DFT results

Task: estimate the PBEsol result for parkerite-type Bi<sub>2</sub>Rh<sub>3</sub>Se<sub>2</sub>.
Answer: E<sub>f</sub> -0.4 eV per atom

Task: estimate the r²SCAN+rVV10 result for orthorhombic Sr(ClO<sub>2</sub>)<sub>2</sub> (strontium chlorite) [Ccce, #68].
Answer: E<sub>f</sub> -1.0 eV per atom

Q: What does r2SCAN give for tetragonal Rh<sub>2</sub>Si<sub>2</sub>Th [I4/mmm, #139]?
A: The E<sub>f</sub> is -1.1 eV per atom.

Task: estimate the r2SCAN result for hexagonal B<sub>4</sub>MgMo [P6/mmm, #191].
Answer: E<sub>f</sub> -0.3 eV per atom